Simulation summary

At the HSE06 + spin-orbit coupling level, mobile holes (h⁺) in TiAl₄O₈ (C2/m, monoclinic) (remark: The holes are so heavy that they may hop rather than move in bands, which the calculation assumes) shows an absolute Seebeck coefficient S(T = 900 K) at doping level N = 1e+18 cm⁻³ of 847 uV/K, an absolute Seebeck coefficient S(T = 900 K) at doping level N = 1e+19 cm⁻³ of 649 uV/K, an absolute Seebeck coefficient S(T = 900 K) at doping level N = 1e+20 cm⁻³ of 451 uV/K and an absolute Seebeck coefficient S(T = 900 K) at doping level N = 1e+21 cm⁻³ of 254 uV/K.
At the r²SCAN + spin-orbit coupling level, electrons in SiO2 (P21/c) shows an absolute Seebeck coefficient S(T = 900 K) at doping level N = 1e+18 cm⁻³ of -556 uV/K, an absolute Seebeck coefficient S(T = 900 K) at doping level N = 1e+19 cm⁻³ of -359 uV/K and an absolute Seebeck coefficient S(T = 900 K) at doping level N = 1e+20 cm⁻³ of -174 uV/K.
According to HSE06 + spin-orbit coupling, mobile holes (h⁺) in zirconium(IV) selenide (ZrSe₂) (R-3m, rhombohedral) has an absolute Seebeck coefficient S(T = 900 K) at doping level N = 1e+18 cm⁻³ of 150 uV/K, an absolute Seebeck coefficient S(T = 900 K) at doping level N = 1e+19 cm⁻³ of 394 uV/K, an absolute Seebeck coefficient S(T = 900 K) at doping level N = 1e+20 cm⁻³ of 231 uV/K and an absolute Seebeck coefficient S(T = 900 K) at doping level N = 1e+21 cm⁻³ of 89 uV/K.
At the HSE06 + spin-orbit coupling level, CB electrons in WMgSrBaO₆ (F-43m, cubic) shows an absolute Seebeck coefficient S(T = 900 K) at doping level N = 1e+18 cm⁻³ of -793 uV/K, an absolute Seebeck coefficient S(T = 900 K) at doping level N = 1e+19 cm⁻³ of -594 uV/K, an absolute Seebeck coefficient S(T = 900 K) at doping level N = 1e+20 cm⁻³ of -396 uV/K and an absolute Seebeck coefficient S(T = 900 K) at doping level N = 1e+21 cm⁻³ of -201 uV/K.